Computed values

| Compound | Space group | Method | Remark | Formation energy [eV per atom] |
|---|---|---|---|---|
| cubic hafnium pyrovanadate | Pa-3 | r2SCAN+D3(BJ)-ATM | doubtful: it includes the strain energy of another functional's geometry | -2.90 |
| B2CTe | I-42d | DFT-LDA | - | 0.44 |
| BaAg4La | F-43m | AM05 | - | -0.11 |
| Na2TiCrS4 | P2/m | r2SCAN meta-GGA | - | -1.43 |
| Ca2HfS4 | I4/mmm | DFT (PBEsol) | - | -1.73 |
| β-Ti3Au | Pm-3n | r2SCAN meta-GGA | - | -0.40 |
| HfZnGa2 | P4/mmm | r2SCAN meta-GGA | - | -0.42 |
| TaNbW2Mo8 | P-1 | r2SCAN+SOC | - | -0.08 |
| CdHg5Se3Te3 | P3m1 | r2SCAN meta-GGA | - | -0.27 |
| zirconium monosulfide (ZrS) | Cmcm | MACE-MPA-0 (machine-learned potential) | - | -1.58 |
| HgAlSBr | P3m1 | RPA@r2SCAN | - | -1.03 |
| ordered Cs0.5Rb0.5KSe | P4mm | DFT (PBEsol) | - | -1.07 |
| ordered Ba0.5Sr0.5O2 | Cmmm | MACE-MPA-0 (machine-learned potential) | - | -2.02 |
| Au2AgZn | Cmmm | PET-OMAD-S (machine-learned potential) | - | -0.13 |
| Ge2BiSbSe5 | Cm | r2SCAN meta-GGA | - | -0.23 |
| ordered Mg0.6Zn0.4Se0.4Te0.6 | R3m | PET-OMat-S (machine-learned potential) | - | -0.80 |
| Ti2Ru | I4/mmm | vdW-DF3-opt1 | - | -0.54 |
| ordered Cd0.5Zn0.5S | Pmn21 | AM05 | doubtful: it includes the strain energy of another functional's geometry | -0.65 |
| Nb2Mo | I4/mmm | vdW-DF-cx | doubtful: it includes the strain energy of another functional's geometry | -0.10 |
| YVO4 | I41/amd | HSE06 hybrid DFT | doubtful: it includes the strain energy of another functional's geometry | -3.21 |
| Zr3CoZn2 | P4/mmm | DFT-LDA | not the ground state; doubtful: it includes the strain energy of another functional's geometry | -0.29 |
| CaMn2NAs | Cmcm | DFT (PBEsol) | not the ground state | -0.72 |
| PdNi5 | P-6m2 | revTPSS | doubtful: it includes the strain energy of another functional's geometry | 0.11 |
| KTlO2 | P-3m1 | SevenNet-0 (machine-learned potential) | - | -1.02 |
| Cs2AsNO6 | Pmm2 | SevenNet-l3i5 (machine-learned potential) | - | -1.13 |
| FrPdH | Cmcm | r2SCAN+rVV10 | - | -0.25 |
| AuAg3 | P63/mmc | PET-OMAD-S (machine-learned potential) | - | -0.03 |
| SrPbCu2O2Se2 | P3m1 | HSE06 hybrid DFT | doubtful: it includes the strain energy of another functional's geometry | -0.90 |
| MgCd2AsClI2 | Pm | PET-MAD-S 1.6 (machine-learned potential) | - | -0.93 |
| NaLaIn2Cl6 | R3 | vdW-DF-cx | - | -1.86 |
| Fe6ZnGe | P4/mmm | BEEF-vdW | - | -0.05 |
| Y4CS3 | I4/mmm | DFT (PBEsol) | - | -1.75 |